First-principles data

Q: What does GGA-PBEsol give for ScAlN2 (Cm)?
A: The V/N is 10 Å³/atom.

Task: estimate the r2SCAN meta-GGA result for Lu4Sb2BiAs (R3m) (R3m ordering, 20% unlike pairs).
Answer: average DOS within approximately ±0.4 eV of the Fermi level 0.135 states/eV per atom and relative energy taking the R-3m atomic ordering with 40% unlike-species pairs as zero 0.068 meV atom⁻¹

Task: estimate the r2SCAN meta-GGA result for the magnesium zinc oxide MgZnO2 (P3m1) (+3% uniaxial deformation along [11-20], cell otherwise fixed).
Answer: energy relative to the unstrained structure 6.869 meV atom⁻¹ and σ_uniaxial (tensile > 0) 6.178 GPa

Task: estimate the MACE-MPA-0 (machine-learned potential) result for Co3Pt2Cu2 (C2/m) (remark: without LO-TO splitting).
Answer: maximum zone-center phonon frequency (no LO-TO splitting) 220 cm⁻¹

Q: What does HSE06 hybrid DFT give for Mg2Cd2S3Se (R3m)?
A: The calculated energy band gap is 2.7 eV.

Q: What does HSEsol give for Gd3S2F4 (I4/mmm)?
A: The average DOS within approximately ±0.2 eV of the Fermi level is 0.159 states/eV per atom, the spin polarization near EF is 54.15 % and the max. atomic spin moment ms is 7.024 μB.

Task: estimate the HSE06@PBE result for Al4GaNP4 (Imm2) (-1% uniaxial strain parallel to [001]).
Answer: calculated energy band gap 1.4 eV

Task: estimate the GGA-PBEsol result for intermetallic MnPt2Al (Cmmm) (remark: not the ground state).
Answer: V/N 14 Å³/atom

Q: What does HISS give for the silver manganese titanium sulfide AgMnTiS4 (Imma)?
A: The calculated energy band gap is 0.0 eV.

Q: What does HSE06+D3 give for C6H12Cl2HgN4Te3 (P-1)?
A: The density is 3.285 g/cm^3, the average nearest-neighbor distance ⟨dNN⟩ is 1.344 Å, the length of lattice vector a is 8.148 Å, the lattice parameter b is 8.511 Å, the lattice parameter c is 12.97 Å and the average distance from the Te site to its first coordination shell is 2.054 Å.

Task: estimate the r2SCAN meta-GGA result for AsTe (Fm-3m) (+2.4% [001]/[110] shear strain).
Answer: average DOS within approximately ±0.2 eV of the Fermi level 0.480 states/eV per atom and Fermi velocity averaged over the Fermi surface 15.90 10⁵ m/s

Task: estimate the HSE06 hybrid DFT result for Ag2C2N2SeS (Pm).
Answer: calculated min. direct gap 3.488 eV and hole effective mass (harmonic mean over directions) 0.608 mₑ